Crystal; Symmetry; Functional; Plasmonic quality −ε1/ε2 at 633 nm; Reflectance at 633 nm [%]; Mean ε2 of the transitions between bands from 800 to 2500 nm; Mean absorption of a small sphere in water from 700 to 1350 nm [μm² per μm³]; Mean absorption of a small sphere in water from 400 to 700 nm [μm² per μm³]
La4Os6O19; I23; r2SCAN; 0.00; 16; 8.2; 8.1; 3.7
Li₃Ti₄O₈; R3̄m; r2SCAN; 0.23; 36; 13.9; 14.77; 10.8